Simulation summary

loss of one O atom from adsorbed MoO$_{2}$Br$_{2}$ to the Mo(110) surface, leaving MoOBr$_{2}$* and O*, at a zinc precoverage of 14.3 atoms per nm², 1.12 nm² cell
functional: harmonic transition-state theory on RPBE//rev-vdW-DF2
remark: DFT didn't follow the whole path; may be too fast, as any rise to the separated fragments isn't counted
decadic logarithm of the forward rate coefficient in s⁻¹ at 200 °C: -0.8
decadic logarithm of the forward rate coefficient in s⁻¹ at 300 °C: 1.5
decadic logarithm of the forward rate coefficient in s⁻¹ at 400 °C: 3.2
log10 of the reactive sticking probability at 300 °C: -16.7

surface reaction SiH$_{2}$Cl_ads → SiHCl_ads + H_ads on single-crystal Ru(0001)
functional: harmonic transition-state theory on optB88-vdW//rev-vdW-DF2
remark: the same calculation in rev-vdW-DF2 missed its lab check on barriers
decadic logarithm of the forward rate coefficient in s⁻¹ at 200 °C: 11.2
decadic logarithm of the forward rate coefficient in s⁻¹ at 300 °C: 11.6
decadic logarithm of the forward rate coefficient in s⁻¹ at 400 °C: 11.8
log10 of the site-normalized backward rate constant in s⁻¹ at unit coverages, 300 °C: 9.8

the reaction CH* → C* + H* on Rh(211)
functional: harmonic transition-state theory on rev-vdW-DF2
remark: this method missed its lab check on barriers
decadic logarithm of the forward rate coefficient in s⁻¹ at 200 °C: 6.8
decadic logarithm of the forward rate coefficient in s⁻¹ at 300 °C: 7.9
decadic logarithm of the forward rate coefficient in s⁻¹ at 400 °C: 8.7
log10 of the site-normalized backward rate constant in s⁻¹ at unit coverages, 300 °C: 5.6

decomposition of adsorbed Ir(cyclo[C(CHCH$_{3}$)CHCHCHCH])(1,3-cyclohexadiene) to adsorbed Ir(1,3-cyclohexadiene) and adsorbed cyclo[C(CHCH$_{3}$)CHCHCHCH] on the (111) surface of iridium, chd: 1,3-cyclohexadiene
functional: harmonic transition-state theory on RPBE//rev-vdW-DF2
decadic logarithm of the forward rate coefficient in s⁻¹ at 200 °C: 11.2
decadic logarithm of the forward rate coefficient in s⁻¹ at 300 °C: 11.7
decadic logarithm of the forward rate coefficient in s⁻¹ at 400 °C: 12.1
log10 of the site-normalized backward rate constant in s⁻¹ at unit coverages, 300 °C: 0.1